Relaxed structures from a DFT study of interstitial O near the interface of SiO2 on the polar faces of 4H-SiC

They can include metastable forms and reference structures, such as a clean host or a free molecule. Learned potentials proposed many of the starting structures, and made any amorphous part.

A periodic cell (C91H8O64Si120), relaxed in r2SCAN:
283
Lattice="11.0972 0 0 -0.4268 11.089 0 -0.8096 0.6209 25.9901" pbc="T T T"
C 4.062 4.64 0.526
C 3.168 7.624 0.63
C 4.928 1.633 0.654
C 1.887 2.38 0.749
C 6.157 6.863 0.704
C 8.273 9.031 0.699
C 10.843 0.122 0.756
C 7.939 1.024 0.758
C 9.981 3.049 0.756
C 7.027 3.886 0.785
C 1.068 5.354 0.844
C 9.199 6.05 0.799
C 0.181 8.292 0.802
C 5.299 9.817 0.788
C 2.308 10.565 0.761
Si 3.623 2.901 1.239
Si 0.601 3.585 1.331
Si 5.742 5.129 1.303
Si 2.819 5.871 1.281
Si 7.861 7.318 1.336
Si 4.877 8.089 1.335
Si 1.894 8.822 1.344
Si 7.026 10.316 1.283
Si 1.453 0.667 1.378
Si 6.586 2.173 1.362
Si 8.733 4.312 1.388
Si -0.222 6.594 1.45
Si 9.982 9.507 1.37
Si 4.027 11.043 1.365
Si 9.621 1.368 1.488
C 6.591 2.157 3.246
C 3.62 2.905 3.167
C 0.619 3.627 3.231
C 5.735 5.118 3.206
C 2.786 5.863 3.191
C 7.884 7.321 3.226
C 4.884 8.078 3.223
C 1.907 8.813 3.235
C 7.035 10.315 3.198
C 4.034 11.041 3.244
C 1.467 0.678 3.258
C 9.601 1.398 3.325
C 8.738 4.362 3.261
C -0.219 6.585 3.301
C 10.001 9.53 3.255
Si 2.342 4.133 3.826
Si 6.598 8.575 3.837
Si 6.17 0.433 3.866
Si 3.184 1.185 3.858
Si 0.21 1.911 3.909
Si 8.298 2.639 3.891
Si 5.31 3.394 3.851
Si 10.448 4.852 3.887
Si 7.445 5.599 3.857
Si 4.472 6.353 3.858
Si 1.502 7.085 3.869
Si 9.584 7.814 3.892
Si 3.61 9.312 3.87
Si 0.619 10.035 3.88
Si 8.729 10.759 3.897
C 2.343 4.131 5.738
C 7.447 5.602 5.75
C 6.595 8.571 5.739
C 6.171 0.423 5.758
C 3.186 1.179 5.761
C 0.202 1.908 5.788
C 8.298 2.639 5.772
C 5.314 3.388 5.751
C 10.446 4.856 5.769
C 4.466 6.352 5.752
C 1.495 7.082 5.759
C 9.586 7.816 5.774
C 3.61 9.309 5.765
C 0.623 10.037 5.775
C 8.727 10.763 5.779
Si 1.482 0.678 6.403
Si 9.582 1.404 6.387
Si 6.587 2.144 6.382
Si 3.614 2.899 6.391
Si 0.641 3.636 6.385
Si 8.732 4.367 6.376
Si 5.737 5.117 6.373
Si 2.767 5.851 6.389
Si -0.215 6.585 6.376
Si 7.868 7.334 6.369
Si 4.891 8.076 6.382
Si 1.909 8.807 6.396
Si 10.012 9.54 6.402
Si 7.019 10.284 6.398
Si 4.038 11.032 6.394
C 7.864 7.339 8.245
C 1.48 0.679 8.293
C 9.579 1.399 8.26
C 6.584 2.134 8.265
C 3.615 2.893 8.29
C 0.645 3.636 8.264
C 8.733 4.364 8.254
C 5.731 5.118 8.255
C 2.761 5.849 8.286
C -0.212 6.589 8.253
C 4.89 8.073 8.275
C 1.908 8.806 8.285
C 10.013 9.543 8.286
C 7.017 10.287 8.29
C 4.036 11.029 8.291
Si 6.996 3.864 8.847
Si 9.164 6.121 8.835
Si 7.877 0.925 8.921
Si 4.885 1.66 8.944
Si 1.911 2.409 8.93
Si 10.041 3.114 8.858
Si 4.036 4.616 8.925
Si 1.054 5.354 8.917
Si 6.167 6.839 8.898
Si 3.19 7.574 8.923
Si 0.199 8.309 8.908
Si 8.299 9.053 8.91
Si 5.311 9.793 8.929
Si 2.332 10.532 8.921
Si -0.663 11.274 8.914
C 10.051 3.102 10.719
C 6.986 3.854 10.698
C 9.162 6.125 10.684
C 7.879 0.929 10.832
C 1.908 2.416 10.836
C 4.039 4.616 10.832
C 1.052 5.35 10.827
C 6.167 6.836 10.795
C 3.193 7.575 10.828
C 0.193 8.302 10.799
C 8.297 9.051 10.804
C 5.31 9.791 10.832
C 2.326 10.532 10.808
C -0.668 11.281 10.806
C 4.881 1.657 10.873
Si 8.733 4.361 11.116
Si 1.472 0.682 11.419
Si 5.772 5.099 11.401
Si -0.258 6.568 11.408
Si 7.882 7.305 11.399
Si 1.896 8.807 11.427
Si 10.014 9.55 11.407
Si 7.021 10.286 11.448
Si 9.587 1.432 11.463
Si 6.606 2.17 11.461
Si 3.602 2.907 11.507
Si 0.604 3.628 11.465
Si 2.765 5.851 11.463
Si 4.901 8.067 11.472
Si 4.021 11.005 11.484
C 8.738 4.343 12.84
C 1.475 0.683 13.276
C 5.815 5.085 13.282
C -0.286 6.539 13.309
C 7.9 7.276 13.296
C 1.877 8.803 13.302
C 10.015 9.564 13.277
C 7.021 10.284 13.336
C 9.583 1.458 13.443
C 6.619 2.18 13.397
C 0.564 3.631 13.418
C 2.783 5.865 13.369
C 4.917 8.061 13.414
C 4.016 10.986 13.403
C 3.583 2.925 13.468
Si 7.636 5.444 13.814
Si 8.355 2.884 13.898
Si 10.195 4.799 13.866
Si 4.553 6.305 13.934
Si 1.419 7.079 13.906
Si 9.595 7.821 13.86
Si 0.617 10.051 13.897
Si 8.728 10.783 13.943
Si 6.165 0.428 13.968
Si 3.163 1.153 13.97
Si 0.225 1.88 14.005
Si 5.346 3.417 13.974
Si 2.248 4.199 14.046
Si 6.66 8.531 13.973
Si 3.555 9.223 14.039
C 8.719 4.414 15.165
H 1.255 7.155 15.352
O 9.537 7.952 15.492
O 0.671 10.219 15.544
O 6.037 0.406 15.582
O 2.959 1.034 15.603
O 5.503 3.628 15.608
O 4.791 6.171 15.564
O 6.983 8.566 15.607
O 8.729 10.524 15.577
O 0.429 1.667 15.668
O 1.998 4.48 15.662
O 3.325 8.951 15.658
Si 8.481 9.011 16.141
Si 1.533 0.553 16.231
H 8.699 4.455 16.25
Si 5.183 4.921 16.532
Si 6.215 0.721 17.14
H 10.395 1.723 17.115
Si 2.395 5.138 17.096
O 2.43 6.753 17.092
Si 3.07 8.247 17.113
O 7.436 1.766 17.284
O 3.876 4.582 17.421
O 6.274 5.284 17.662
O 8.741 8.948 17.709
O 4.88 1.419 17.751
O 4.53 8.168 17.789
O 1.222 11.511 17.831
O 6.089 10.383 17.862
O 9.989 1.482 17.96
O 2.079 9.106 18.064
O 1.487 4.58 18.31
Si 8.58 2.124 18.368
O 8.709 3.745 18.492
Si 5.572 9.051 18.636
O 8.935 6.449 18.667
Si 8.377 7.953 18.925
Si 1.461 10.323 18.937
O 6.765 8.041 19.047
Si 4.556 2.197 19.138
O 2.997 2.596 19.244
Si 5.883 5.022 19.256
O 5.499 3.461 19.393
Si 8.698 5.046 19.459
Si 1.88 3.688 19.619
O 0.035 10.017 19.623
H 4.832 5.908 19.746
O 8.102 1.431 19.754
O 4.842 9.552 19.974
O 0.526 2.949 20.119
O 7.233 5.207 20.134
O 2.483 10.654 20.172
O 4.944 1.156 20.303
O 9.048 8.531 20.26
O 9.803 4.824 20.61
Si 4.037 10.753 20.67
O 2.426 4.638 20.845
Si 10.063 9.669 20.784
Si 8.628 1.136 21.249
Si -0.511 3.54 21.227
O 9.188 10.939 21.27
O 9.524 2.424 21.676
O 0.989 6.641 21.75
O -0.247 9.019 22.038
O 7.321 0.923 22.202
Si 1.632 5.204 22.152
O 4.495 10.647 22.222
O 0.426 4.127 22.42
Si 0.156 7.628 22.727
Si 5.596 11.507 23.061
O 9.877 6.828 23.155
O 2.515 5.471 23.488
O 5.193 1.553 23.826
O 8.489 4.407 24.012
O 1.16 7.979 23.951
O 9.69 2.047 24.301
O 4.129 3.71 24.255
Si 9.376 5.773 24.27
O 5.054 6.004 24.309
O 3.938 8.209 24.273
O 6.695 8.226 24.301
O 8.7 10.389 24.331
O 6.143 10.628 24.291
O -0.013 11.283 24.327
O 2.61 1.606 24.377
O 2.386 10.139 24.359
Si 3.657 5.182 24.611
Si 4.072 2.207 24.76
O -0.355 4.994 24.803
Si 5.312 7.52 24.827
Si 2.431 8.571 24.753
Si 7.313 9.673 24.836
Si 1.486 11.34 24.909
Si 9.613 11.653 24.879
Si 8.684 3.11 25.021
O 7.374 2.107 25.342
O 8.631 6.724 25.348
O 0.415 6.075 25.41
H 1.013 2.996 25.644
H 6.237 4.495 25.68
H -0.647 8.853 25.697
H 4.46 10.449 25.685

A periodic cell (C91H8O64Si120, charge +1, net moment 1 μB), relaxed in r2SCAN:
283
Lattice="11.0972 0 0 -0.4268 11.089 0 -0.8096 0.6209 25.9901" pbc="T T T"
C 0.862 4.731 0.236
C 3.999 4.659 0.515
C 4.917 1.645 0.642
C 3.214 7.684 0.64
C 10.824 0.122 0.75
C 7.905 1.004 0.734
C 9.919 2.972 0.743
C 6.166 6.862 0.694
C 8.266 9.024 0.692
C 2.327 10.543 0.743
C 1.893 2.264 0.754
C 7.017 3.894 0.766
O 1.195 5.979 0.766
C 9.268 6.041 0.773
C 0.178 8.384 0.809
C 5.303 9.833 0.776
Si 3.598 2.884 1.24
Si 0.529 3.352 1.329
Si 5.733 5.135 1.301
Si 2.903 5.992 1.268
Si 7.87 7.318 1.342
Si 4.912 8.121 1.338
Si 7.017 10.313 1.276
Si 1.453 0.594 1.383
Si 6.575 2.173 1.352
Si 8.737 4.302 1.372
Si 1.913 8.851 1.359
Si 9.953 9.543 1.382
Si 4.03 11.052 1.359
Si 9.573 1.324 1.483
Si -0.248 6.752 1.47
C 2.772 5.868 3.144
C 6.586 2.159 3.233
C 3.613 2.901 3.155
C 0.613 3.623 3.186
C 8.734 4.362 3.239
C 5.728 5.118 3.194
C 7.882 7.32 3.222
C 4.887 8.083 3.218
C 1.908 8.819 3.238
C 7.03 10.315 3.191
C 4.031 11.043 3.235
C 1.461 0.661 3.256
C 9.589 1.391 3.317
C -0.213 6.593 3.277
C 9.991 9.534 3.26
Si 5.304 3.392 3.846
Si 2.34 4.129 3.799
Si 6.597 8.579 3.843
Si 6.167 0.435 3.864
Si 3.178 1.18 3.858
Si 0.201 1.895 3.904
Si 8.291 2.638 3.886
Si 10.44 4.849 3.861
Si 7.441 5.598 3.853
Si 4.473 6.357 3.85
Si 1.507 7.097 3.871
Si 9.572 7.823 3.9
Si 3.613 9.319 3.875
Si 0.611 10.032 3.894
Si 8.717 10.759 3.909
C 5.308 3.388 5.74
C 2.336 4.134 5.71
C 10.445 4.857 5.741
C 7.443 5.602 5.739
C 4.458 6.352 5.737
C 1.493 7.083 5.749
C 6.593 8.571 5.737
C 6.168 0.424 5.752
C 3.181 1.179 5.754
C 0.198 1.909 5.775
C 8.294 2.64 5.761
C 9.584 7.814 5.77
C 3.609 9.311 5.762
C 0.618 10.035 5.778
C 8.722 10.763 5.781
Si 1.478 0.678 6.405
Si 9.576 1.406 6.388
Si 6.583 2.145 6.381
Si 3.608 2.9 6.385
Si 0.637 3.638 6.375
Si 8.729 4.368 6.37
Si 5.732 5.116 6.37
Si 2.762 5.849 6.385
Si -0.217 6.583 6.374
Si 7.863 7.332 6.371
Si 4.887 8.077 6.384
Si 1.908 8.809 6.401
Si 10.008 9.54 6.41
Si 7.013 10.286 6.404
Si 4.036 11.035 6.397
C 8.733 4.367 8.243
C 5.728 5.119 8.246
C -0.214 6.588 8.244
C 7.862 7.34 8.24
C 1.476 0.68 8.289
C 9.577 1.401 8.255
C 6.581 2.136 8.259
C 3.61 2.896 8.28
C 0.643 3.638 8.251
C 2.758 5.849 8.277
C 4.887 8.073 8.27
C 1.906 8.805 8.282
C 10.009 9.543 8.286
C 7.013 10.288 8.289
C 4.033 11.03 8.288
Si 6.994 3.866 8.844
Si 9.162 6.121 8.835
Si 7.873 0.927 8.922
Si 4.881 1.662 8.944
Si 1.908 2.411 8.928
Si 10.039 3.116 8.855
Si 4.033 4.616 8.924
Si 1.052 5.354 8.916
Si 6.164 6.839 8.899
Si 3.188 7.574 8.925
Si 0.196 8.308 8.91
Si 8.295 9.054 8.914
Si 5.307 9.794 8.932
Si 2.329 10.533 8.922
Si -0.666 11.276 8.915
C 10.05 3.104 10.714
C 6.985 3.857 10.692
C 9.161 6.127 10.681
C 7.877 0.931 10.83
C 1.905 2.418 10.832
C 4.037 4.617 10.827
C 1.05 5.351 10.823
C 6.165 6.838 10.792
C 3.191 7.575 10.826
C 0.191 8.303 10.796
C 8.294 9.053 10.804
C 5.307 9.793 10.831
C 2.324 10.533 10.807
C -0.67 11.283 10.804
C 4.878 1.66 10.87
Si 8.731 4.362 11.116
Si 1.47 0.684 11.42
Si 5.77 5.1 11.401
Si -0.259 6.569 11.41
Si 7.88 7.307 11.403
Si 1.895 8.807 11.43
Si 10.012 9.551 11.409
Si 9.585 1.434 11.464
Si 6.604 2.172 11.461
Si 3.599 2.909 11.509
Si 0.602 3.63 11.466
Si 2.763 5.851 11.465
Si 4.9 8.068 11.476
Si 7.019 10.287 11.452
Si 4.019 11.007 11.488
C 8.737 4.345 12.838
C 1.474 0.685 13.275
C 5.813 5.087 13.28
C -0.287 6.541 13.31
C 7.899 7.278 13.297
C 1.876 8.804 13.303
C 10.014 9.566 13.277
C 7.019 10.286 13.338
C 9.582 1.46 13.44
C 6.617 2.182 13.393
C 0.563 3.633 13.418
C 2.781 5.866 13.369
C 4.917 8.062 13.416
C 4.015 10.987 13.405
C 3.581 2.927 13.469
Si 7.634 5.445 13.814
Si 8.353 2.886 13.897
Si 10.193 4.8 13.867
Si 4.552 6.305 13.936
Si 1.419 7.08 13.91
Si 9.594 7.823 13.864
Si 0.616 10.052 13.899
Si 8.727 10.785 13.945
Si 6.164 0.432 13.973
Si 3.161 1.154 13.974
Si 0.223 1.881 14.006
Si 5.345 3.418 13.975
Si 6.66 8.534 13.979
Si 3.554 9.223 14.044
Si 2.245 4.201 14.052
C 8.717 4.414 15.164
H 1.257 7.155 15.356
O 9.537 7.957 15.495
O 0.669 10.22 15.545
O 6.039 0.425 15.587
O 2.956 1.035 15.606
O 5.506 3.628 15.607
O 4.788 6.169 15.566
O 6.987 8.572 15.612
O 8.732 10.53 15.578
O 0.427 1.668 15.667
O 1.993 4.483 15.668
O 3.326 8.948 15.662
Si 8.485 9.019 16.148
Si 1.529 0.553 16.235
H 8.697 4.455 16.249
Si 5.182 4.918 16.534
Si 6.213 0.737 17.147
H 10.398 1.743 17.11
Si 2.397 5.136 17.105
O 2.436 6.751 17.104
Si 3.076 8.246 17.12
O 7.437 1.779 17.299
O 3.877 4.573 17.424
O 6.273 5.287 17.663
O 8.754 8.967 17.716
O 4.879 1.44 17.759
O 4.538 8.174 17.795
O 1.216 11.51 17.837
O 6.082 10.398 17.869
O 10.001 1.512 17.963
O 2.086 9.107 18.072
O 1.494 4.58 18.329
Si 8.588 2.142 18.373
O 8.709 3.763 18.505
Si 5.579 9.061 18.64
O 8.946 6.475 18.681
Si 8.391 7.98 18.939
Si 1.472 10.326 18.943
O 6.779 8.062 19.056
Si 4.562 2.21 19.153
O 3.001 2.602 19.286
Si 5.883 5.037 19.258
O 5.5 3.477 19.414
Si 8.696 5.07 19.463
Si 1.881 3.695 19.643
H 4.83 5.924 19.741
O 0.062 10.013 19.662
O 8.126 1.439 19.762
O 4.853 9.553 19.986
O 7.231 5.231 20.137
O 0.53 2.971 20.174
O 2.498 10.67 20.172
O 4.967 1.163 20.31
O 9.059 8.558 20.282
O 9.802 4.854 20.619
Si 4.05 10.761 20.668
Si 10.081 9.685 20.816
O 2.413 4.652 20.877
Si 8.645 1.153 21.257
Si -0.525 3.576 21.252
O 9.223 10.969 21.304
O 9.51 2.458 21.701
O 1.016 6.694 21.772
O -0.247 9.037 22.1
O 7.337 0.928 22.211
Si 1.616 5.235 22.165
O 4.497 10.655 22.228
O 0.381 4.197 22.47
Si 0.14 7.628 22.755
O 9.855 6.793 23.101
Si 5.602 11.52 23.051
O 2.487 5.503 23.513
O 5.203 1.579 23.811
O 8.561 4.417 24.044
O 1.065 7.864 24.096
O 9.673 2.024 24.29
O 4.078 3.708 24.25
Si 9.401 5.805 24.279
O 5.053 5.987 24.318
O 3.897 8.164 24.268
O 6.664 8.234 24.28
O 2.318 10.083 24.296
O 8.693 10.366 24.327
O 6.133 10.644 24.297
O -0.026 11.28 24.331
O 2.622 1.565 24.36
Si 3.642 5.187 24.598
Si 4.067 2.201 24.743
Si 5.297 7.514 24.812
Si 2.397 8.541 24.754
Si 7.295 9.672 24.823
O -0.238 5.352 24.94
Si 1.48 11.312 24.887
Si 9.597 11.633 24.871
Si 8.665 3.077 25.005
O 7.345 2.087 25.322
O 8.603 6.76 25.323
H 1.007 2.896 25.649
H 6.223 4.5 25.662
H -0.659 8.92 25.707
H 4.463 10.455 25.673

A periodic cell (C91H8O64Si120), relaxed in r2SCAN:
283
Lattice="11.0972 0 0 -0.4268 11.089 0 -0.8096 0.6209 25.9901" pbc="T T T"
O 1.899 5.447 0.222
C 4.222 4.636 0.549
C 0.592 5.165 0.472
C 4.922 1.638 0.635
C 10.841 0.12 0.747
C 1.886 2.413 0.738
C 6.153 6.885 0.689
C 3.232 7.699 0.656
C 8.27 9.032 0.692
C 2.306 10.565 0.739
C 7.919 1.005 0.75
C 9.926 2.988 0.769
C 7.059 3.862 0.785
C 9.067 6.06 0.793
C 0.186 8.285 0.768
C 5.313 9.844 0.781
Si 3.64 2.927 1.229
Si 3.052 5.936 1.213
Si 0.506 3.5 1.349
Si 5.829 5.128 1.308
Si 10.771 6.586 1.335
Si 4.909 8.135 1.336
Si 1.898 8.822 1.341
Si 7.027 10.321 1.277
Si 4.024 11.052 1.348
Si 1.456 0.676 1.357
Si 6.582 2.163 1.355
Si 8.727 4.294 1.399
Si 7.821 7.341 1.358
Si 9.985 9.503 1.355
Si 9.591 1.333 1.488
C 2.782 5.85 3.111
C 1.468 0.674 3.242
C 6.589 2.151 3.241
C 3.626 2.901 3.155
C 0.612 3.608 3.229
C 5.755 5.12 3.206
C -0.225 6.557 3.215
C 7.874 7.327 3.237
C 4.891 8.083 3.221
C 1.903 8.81 3.222
C 10.002 9.522 3.241
C 7.033 10.311 3.196
C 4.031 11.038 3.232
C 9.596 1.382 3.326
C 8.736 4.352 3.266
Si 3.184 1.182 3.846
Si 5.315 3.393 3.843
Si 2.343 4.124 3.79
Si 4.476 6.351 3.835
Si 1.494 7.071 3.809
Si 6.597 8.578 3.849
Si 6.168 0.429 3.86
Si 0.207 1.894 3.907
Si 8.296 2.628 3.89
Si 10.446 4.843 3.869
Si 7.452 5.599 3.864
Si 9.589 7.802 3.863
Si 3.608 9.31 3.86
Si 0.618 10.031 3.867
Si 8.727 10.747 3.896
C 5.315 3.385 5.744
C 2.342 4.128 5.712
C 4.461 6.347 5.731
C 1.491 7.071 5.717
C 6.594 8.567 5.744
C 6.17 0.417 5.753
C 3.185 1.175 5.752
C 0.201 1.899 5.784
C 8.298 2.631 5.77
C 10.447 4.852 5.753
C 7.449 5.598 5.752
C 9.592 7.806 5.753
C 3.609 9.305 5.755
C 0.623 10.033 5.763
C 8.726 10.753 5.777
Si 1.482 0.671 6.397
Si 9.581 1.395 6.384
Si 6.586 2.139 6.378
Si 3.612 2.896 6.378
Si 0.642 3.631 6.37
Si 8.734 4.362 6.371
Si 5.735 5.113 6.365
Si 2.762 5.845 6.368
Si -0.212 6.578 6.36
Si 7.873 7.33 6.363
Si 4.887 8.071 6.375
Si 1.907 8.797 6.376
Si 10.014 9.531 6.392
Si 7.017 10.28 6.399
Si 4.036 11.028 6.388
C 8.736 4.36 8.249
C 5.73 5.115 8.247
C -0.209 6.584 8.24
C 7.868 7.336 8.239
C 1.48 0.673 8.288
C 9.579 1.394 8.258
C 6.583 2.13 8.262
C 3.614 2.89 8.28
C 0.646 3.631 8.252
C 2.76 5.845 8.271
C 4.888 8.068 8.268
C 1.908 8.797 8.271
C 10.014 9.537 8.279
C 7.016 10.284 8.29
C 4.035 11.024 8.286
Si 6.996 3.861 8.841
Si 9.166 6.117 8.829
Si 7.876 0.921 8.919
Si 4.883 1.656 8.94
Si 1.911 2.404 8.923
Si 10.043 3.109 8.852
Si 4.034 4.612 8.917
Si 1.055 5.349 8.908
Si 6.168 6.835 8.892
Si 3.189 7.568 8.915
Si 0.2 8.302 8.9
Si 8.299 9.05 8.907
Si 5.31 9.788 8.925
Si 2.332 10.524 8.914
Si -0.662 11.268 8.909
C 10.053 3.098 10.715
C 6.987 3.852 10.693
C 9.164 6.122 10.679
C 7.879 0.926 10.831
C 1.908 2.412 10.832
C 4.038 4.612 10.827
C 1.053 5.345 10.821
C 6.168 6.833 10.79
C 3.193 7.57 10.824
C 0.195 8.298 10.793
C 8.297 9.049 10.803
C 5.31 9.787 10.831
C 2.327 10.526 10.805
C -0.667 11.277 10.802
C 4.88 1.654 10.871
Si 8.734 4.357 11.111
Si 1.473 0.677 11.416
Si 5.772 5.095 11.397
Si -0.256 6.564 11.404
Si 7.883 7.302 11.397
Si 1.897 8.801 11.425
Si 10.015 9.545 11.404
Si 7.021 10.283 11.449
Si 9.589 1.428 11.46
Si 6.606 2.167 11.458
Si 3.601 2.904 11.507
Si 0.606 3.624 11.463
Si 2.765 5.846 11.463
Si 4.902 8.063 11.471
Si 4.021 11.001 11.485
C 8.739 4.341 12.836
C 1.477 0.679 13.275
C 5.815 5.082 13.279
C -0.284 6.536 13.307
C 7.901 7.273 13.294
C 1.878 8.798 13.301
C 10.017 9.561 13.275
C 7.02 10.282 13.34
C 9.585 1.455 13.441
C 6.62 2.178 13.393
C 0.566 3.628 13.421
C 2.783 5.86 13.372
C 4.919 8.056 13.416
C 4.018 10.982 13.408
C 3.582 2.922 13.473
Si 7.636 5.44 13.811
Si 8.356 2.881 13.894
Si 10.196 4.795 13.864
Si 4.555 6.3 13.936
Si 1.42 7.075 13.908
Si 9.597 7.817 13.859
Si 0.618 10.047 13.898
Si 8.729 10.78 13.942
Si 6.166 0.43 13.976
Si 3.162 1.148 13.976
Si 0.226 1.875 14.006
Si 5.348 3.414 13.974
Si 6.662 8.529 13.976
Si 3.556 9.218 14.043
Si 2.247 4.197 14.059
C 8.719 4.41 15.162
H 1.259 7.149 15.355
O 9.539 7.949 15.491
O 0.669 10.213 15.546
O 6.041 0.438 15.593
O 2.956 1.026 15.609
O 5.512 3.624 15.607
O 4.794 6.163 15.567
O 6.989 8.567 15.61
O 8.735 10.523 15.576
O 0.43 1.661 15.668
O 1.994 4.478 15.679
O 3.324 8.944 15.661
Si 8.488 9.011 16.145
Si 1.53 0.544 16.24
H 8.699 4.451 16.248
Si 5.189 4.913 16.535
H 10.393 1.75 17.1
Si 2.402 5.13 17.118
O 2.445 6.747 17.104
Si 3.077 8.245 17.121
Si 6.211 0.75 17.155
O 7.436 1.792 17.311
O 3.884 4.565 17.425
O 6.28 5.28 17.665
O 8.761 8.957 17.712
O 4.875 1.45 17.771
O 4.541 8.179 17.791
O 1.215 11.498 17.843
O 6.081 10.406 17.869
O 10.002 1.519 17.954
O 2.085 9.101 18.075
Si 8.594 2.149 18.384
O 1.512 4.592 18.358
O 8.723 3.769 18.527
Si 5.581 9.065 18.638
O 8.958 6.473 18.701
Si 8.393 7.978 18.941
O 6.78 8.058 19.04
Si 1.474 10.318 18.956
Si 4.563 2.216 19.172
O 3.009 2.629 19.327
Si 5.892 5.035 19.263
O 5.515 3.474 19.422
Si 8.71 5.072 19.493
Si 1.887 3.723 19.692
H 4.833 5.92 19.737
O 0.071 9.997 19.682
O 8.138 1.438 19.766
O 4.858 9.551 19.985
O 7.236 5.238 20.146
O 0.534 2.993 20.206
O 2.509 10.665 20.175
O 4.971 1.158 20.317
O 9.043 8.571 20.281
O 9.804 4.859 20.658
Si 4.06 10.755 20.683
Si 10.078 9.677 20.835
O 2.397 4.682 20.929
Si 8.651 1.154 21.266
Si -0.518 3.583 21.302
O 9.234 10.975 21.302
O 9.511 2.458 21.711
O 0.937 6.662 21.85
O -0.285 9.014 22.119
O 7.337 0.923 22.2
Si 1.608 5.237 22.246
O 4.518 10.643 22.235
O 0.386 4.172 22.533
Si 0.064 7.612 22.826
Si 5.605 11.539 23.06
O 9.751 6.831 23.183
O 2.507 5.519 23.566
O 5.189 1.61 23.766
O 8.424 4.415 24.023
O 1.017 7.894 24.122
O 4.092 3.717 24.23
O 6.592 8.33 24.217
O 9.662 2.062 24.302
Si 9.179 5.851 24.337
O 5.101 6.007 24.289
O 3.859 8.137 24.262
O 2.304 10.081 24.304
O 8.684 10.398 24.323
O 6.139 10.726 24.339
O -0.032 11.313 24.312
O 2.626 1.57 24.352
Si 3.704 5.199 24.629
Si 4.069 2.215 24.735
Si 5.288 7.538 24.802
Si 2.372 8.535 24.775
Si 7.281 9.708 24.826
Si 1.472 11.322 24.882
Si 9.594 11.666 24.869
Si 8.649 3.116 25.023
O -0.643 5.364 25.18
O 7.344 2.098 25.343
O 8.254 6.759 25.319
H 0.996 3.041 25.632
H 6.262 4.494 25.681
H -0.632 8.905 25.662
H 4.468 10.458 25.679
